DFT results

At the r²SCAN+rVV10 level, SbSiSe3 in R-3, #148 shows a net magnetic moment μ of 0.0 μ_B/atom. At the r²SCAN+rVV10 level, CaLiSi2 in Pnma, #62 shows a net magnetic moment μ of 0.0 μ_B/atom.